First-principles data

At the DFT-LDA level, WReS₂Se₂ (space group #156) shows a density of states within about 0.4 eV of the Fermi energy of 0.405 states/eV per atom.
According to AM05, CrNbN₂ (space group #123) has a density of states within about 0.4 eV of the Fermi energy of 0.475 states/eV per atom, a DOS spin polarization near EF of 7.23 % and a highest spin magnetic moment among all atomic sites of 2.318 μB.
At the WC level, W₃Mo₅N₈ (space group #164) (-3% biaxial strain in the (0001) plane) shows a density of states within about 0.4 eV of the Fermi energy of 0.383 states/eV per atom.
According to GGA-PBEsol, Ba2LaTi3O8 (space group P4/mmm) has a density of states within about 0.4 eV of the Fermi energy of 0.340 states/eV per atom.
At the vdW-DF-C09 level, WTi₂ReS₈ (space group #187) (remark: doubtful) shows a density of states within about 0.4 eV of the Fermi energy of 0.373 states/eV per atom and a DOS spin polarization near EF of 7.64 %.
According to GGA-PBE, Fe₂ZrO₄ (space group #227) has a density of states within about 0.4 eV of the Fermi energy of 0.557 states/eV per atom, a DOS spin polarization near EF of -99.99 % and a highest spin magnetic moment among all atomic sites of 3.516 μB.
At the DFT-LDA level, In₃B₃N₅P (space group #156) shows a density of states within about 0.4 eV of the Fermi energy of 0.173 states/eV per atom.
At the DFT-LDA level, Pb3Si3P8 (space group P-6) (on the lattice of Ge3Si3P8) shows a density of states within about 0.4 eV of the Fermi energy of 0.436 states/eV per atom.
At the r²SCAN level, TaNb₅C₆ (space group #174) shows a density of states within about 0.4 eV of the Fermi energy of 0.489 states/eV per atom.
According to DFT-LDA, NbW3Se8 (space group Pmm2) (-3% uniaxial strain along [100]) has a density of states within about 0.4 eV of the Fermi energy of 0.274 states/eV per atom.
At the GGA-PBEsol level, Re₃O₄ (space group #166) (at 3 GPa) shows a density of states within about 0.4 eV of the Fermi energy of 0.449 states/eV per atom.
At the WC level, GaIn₂As₃ (space group #63) (at 6 GPa) shows a density of states within about 0.4 eV of the Fermi energy of 0.468 states/eV per atom.
According to revPBE, Ir₅Ni₃Ge₄ (space group #25) (at 2 GPa) has a density of states within about 0.4 eV of the Fermi energy of 0.577 states/eV per atom.
According to GGA-PBE, HfSnTe₄ (space group #74) has a density of states within about 0.4 eV of the Fermi energy of 0.475 states/eV per atom.
At the DFT-LDA level, CsCl-type MnAu shows a density of states within about 0.4 eV of the Fermi energy of 0.642 states/eV per atom and a highest spin magnetic moment among all atomic sites of 3.663 μB. In experiments on MnAu (CsCl type, tetragonally distorted at room temperature, P4/mmm), the ordered moment is 4.6 μB (for Mn, extrapolated to 0 K).
According to GGA-PBE, V2Se5 (space group Pbam) (at 10 GPa) has a density of states within about 0.4 eV of the Fermi energy of 0.586 states/eV per atom, a DOS spin polarization near EF of 23.15 % and a highest spin magnetic moment among all atomic sites of 1.134 μB.
At the GGA-PBE level, TiZr₂NbSi₈ (space group #25) shows a density of states within about 0.4 eV of the Fermi energy of 0.351 states/eV per atom.
According to DFT-LDA, Nb₃WO₈ (space group #65) has a density of states within about 0.4 eV of the Fermi energy of 0.470 states/eV per atom.
At the GGA-PBEsol level, Au₄In₇Bi (space group #38) shows a density of states within about 0.4 eV of the Fermi energy of 0.351 states/eV per atom.
According to GGA-PBEsol, Ni₄GeSi (space group #26) (-1.6% biaxial strain in the (100) plane) has a density of states within about 0.4 eV of the Fermi energy of 0.437 states/eV per atom, an elastic strain energy of 5.334 meV per atom and a mean biaxial stress (tension positive) of -4.956 GPa.
At the GGA-PBE level, YInSnMoS₈ (space group #119) (remark: doubtful) shows a density of states within about 0.4 eV of the Fermi energy of 0.179 states/eV per atom.
According to GGA-PBEsol, GaSb (gallium antimonide) (space group #205) has a density of states within about 0.4 eV of the Fermi energy of 0.185 states/eV per atom and a ΔE (vs. R3̄m phase) of -194.0 meV per atom.
According to r²SCAN, Ir₃O₄ (space group #227) has a density of states within about 0.4 eV of the Fermi energy of 0.685 states/eV per atom and a highest spin magnetic moment among all atomic sites of 0.001 μB.
According to WC, Mn₃Cu₃ZnAl₅ (space group #99) has a density of states within about 0.4 eV of the Fermi energy of 0.443 states/eV per atom, a DOS spin polarization near EF of -21.10 % and a highest spin magnetic moment among all atomic sites of 2.279 μB.
According to PBE+D3(BJ), Mo₃ReS₈ (space group #187) (-3.6% biaxial strain in the (0001) plane) has a density of states within about 0.4 eV of the Fermi energy of 0.196 states/eV per atom, an elastic strain energy of 33.57 meV per atom and a mean biaxial stress (tension positive) of -9.497 GPa.
At the r²SCAN level, MoIrSiGe (space group #25) (at 6 GPa) shows a density of states within about 0.4 eV of the Fermi energy of 0.490 states/eV per atom.
According to GGA-PBE, YPd₃N₂I₂ (space group #9) (-4.5% biaxial strain in the (001) plane) has a density of states within about 0.4 eV of the Fermi energy of 0.442 states/eV per atom, an elastic strain energy of 19.00 meV per atom and a mean biaxial stress (tension positive) of -2.987 GPa.
According to GGA-PBE, Ir11Ni (space group P-6m2) (-1.2% uniaxial strain along [1-100]) has a density of states within about 0.4 eV of the Fermi energy of 1.284 states/eV per atom and a stress along the uniaxial loading direction (positive for tension) of -6.231 GPa.
According to PW91, LiSb₂ (space group #205) has a density of states within about 0.4 eV of the Fermi energy of 0.660 states/eV per atom.
At the r²SCAN level, TiMo₂NbO₈ (space group #12) (remark: not the ground state) shows a density of states within about 0.4 eV of the Fermi energy of 0.340 states/eV per atom, a DOS spin polarization near EF of 44.77 % and a highest spin magnetic moment among all atomic sites of 1.519 μB.
According to r2SCAN+rVV10, L10 GaMn (space group P4/mmm) (remark: not the ground state; doubtful: it relaxed to a cell whose proportions differ from the given one's by over 8%) has a density of states within about 0.4 eV of the Fermi energy of 0.560 states/eV per atom and a highest spin magnetic moment among all atomic sites of 3.668 μB.
According to GGA-PBEsol, RhIr3O8 (space group Cmmm) (-1% biaxial strain in the (001) plane) has a density of states within about 0.4 eV of the Fermi energy of 0.457 states/eV per atom.